Task: estimate the scalar-relativistic ωB97M-V result for an isolated pair of neutral As and Ba atoms (lowest electronic state found, head-on collision, by centre-of-mass energy) (remark: not checked against measurements).
Answer: distance of closest approach (at 1000 eV) 0.676 Å and distance of closest approach (at 3000 eV) 0.476 Å

Task: estimate the scalar-relativistic ωB97M-V result for the isolated neutral Li–F diatomic system (lowest electronic state found, head-on collision, vs. center-of-mass energy) (remark: not checked against measurements).
Answer: distance of closest approach (at 1000 eV) 0.1642 Å and distance of closest approach (at 3000 eV) 0.0810 Å

Q: What does scalar-relativistic CCSD(T) give for the isolated neutral Cr–Mn diatomic system (lowest electronic state found, head-on collision, vs. center-of-mass energy) (remark: not checked against measurements)?
A: The distance of closest approach (at 1 eV) is 1.832 Å, the distance of closest approach (at 30 eV) is 1.090 Å, the distance of closest approach (at 100 eV) is 0.878 Å, the distance of closest approach (at 300 eV) is 0.688 Å, the distance of closest approach (at 1000 eV) is 0.509 Å and the distance of closest approach (at 3000 eV) is 0.3457 Å.

Task: estimate the scalar-relativistic r²SCAN result for the isolated neutral Co–Ni diatomic system (lowest electronic state found, head-on collision, vs. center-of-mass energy) (remark: not checked against measurements).
Answer: distance of closest approach (at 1000 eV) 0.523 Å and distance of closest approach (at 3000 eV) 0.3734 Å

Q: What does scalar-relativistic PBE0 give for an isolated pair of neutral Al and In atoms (lowest electronic state found, head-on collision, by centre-of-mass energy) (remark: not checked against measurements)?
A: The distance of closest approach (at 1 eV) is 1.989 Å, the distance of closest approach (at 3 eV) is 1.842 Å, the distance of closest approach (at 10 eV) is 1.586 Å, the distance of closest approach (at 30 eV) is 1.303 Å, the distance of closest approach (at 100 eV) is 1.015 Å and the distance of closest approach (at 300 eV) is 0.780 Å.

Q: What does scalar-relativistic MP2 give for the isolated neutral F–In diatomic system (lowest electronic state found, head-on collision, vs. center-of-mass energy) (remark: not checked against measurements)?
A: The distance of closest approach (at 1 eV) is 1.462 Å, the distance of closest approach (at 3 eV) is 1.419 Å, the distance of closest approach (at 10 eV) is 1.316 Å, the distance of closest approach (at 30 eV) is 1.160 Å, the distance of closest approach (at 100 eV) is 0.924 Å and the distance of closest approach (at 300 eV) is 0.693 Å.

Q: What does scalar-relativistic ωB97M-V give for the isolated neutral I–Au diatomic system (lowest electronic state found, head-on collision, vs. center-of-mass energy) (remark: not checked against measurements)?
A: The distance of closest approach (at 1 eV) is 1.998 Å, the distance of closest approach (at 3 eV) is 1.915 Å, the distance of closest approach (at 10 eV) is 1.752 Å, the distance of closest approach (at 30 eV) is 1.541 Å, the distance of closest approach (at 100 eV) is 1.276 Å and the distance of closest approach (at 300 eV) is 1.033 Å.

Task: estimate the scalar-relativistic Hartree-Fock result for an isolated pair of neutral Cl and Tl atoms (lowest electronic state found, head-on collision, by centre-of-mass energy) (remark: not checked against measurements).
Answer: distance of closest approach (at 300 eV) 0.861 Å, distance of closest approach (at 1000 eV) 0.621 Å and distance of closest approach (at 3000 eV) 0.4336 Å

Q: What does scalar-relativistic ωB97M-V give for the isolated neutral In–Tl diatomic system (lowest electronic state found, head-on collision, vs. center-of-mass energy) (remark: not checked against measurements; lacks spin-orbit coupling, which matters here)?
A: The distance of closest approach (at 1 eV) is 2.217 Å, the distance of closest approach (at 3 eV) is 2.060 Å, the distance of closest approach (at 10 eV) is 1.819 Å, the distance of closest approach (at 30 eV) is 1.568 Å and the distance of closest approach (at 100 eV) is 1.287 Å.

Q: What does scalar-relativistic ωB97M-V give for an isolated pair of neutral In atoms (lowest electronic state found, head-on collision, by centre-of-mass energy) (remark: not checked against measurements)?
A: The distance of closest approach (at 1000 eV) is 0.721 Å and the distance of closest approach (at 3000 eV) is 0.522 Å.

Task: estimate the scalar-relativistic LDA result for the isolated neutral F–Ne diatomic system (lowest electronic state found, head-on collision, vs. center-of-mass energy) (remark: not checked against measurements).
Answer: distance of closest approach (at 1000 eV) 0.294 Å and distance of closest approach (at 3000 eV) 0.1658 Å

Task: estimate the scalar-relativistic Hartree-Fock result for the isolated neutral Mg–Re diatomic system (lowest electronic state found, head-on collision, vs. center-of-mass energy) (remark: not checked against measurements; lacks spin-orbit coupling, which matters here).
Answer: distance of closest approach (at 1 eV) 2.575 Å, distance of closest approach (at 3 eV) 2.113 Å, distance of closest approach (at 10 eV) 1.684 Å, distance of closest approach (at 30 eV) 1.340 Å and distance of closest approach (at 100 eV) 1.032 Å